Simulation summary

formula	space group	case	method	remark	result
KAsNb2O6	Amm2	at 6 GPa	TPSS	-	density of states within about 0.2 eV of the Fermi level 0.394 states/eV per atom
hexagonal Ni₃CoInBi	#187	-	HSE06	-	formation energy 0.25 eV per atom
Ta2GaC	R-3m	-	r2SCAN	doubtful	lattice constant c 20.43 Å
monoclinic B₂S₂O₉	#5	(001) biaxial strain, ε = +1.5%	LDA	-	calculated band gap 7.04 eV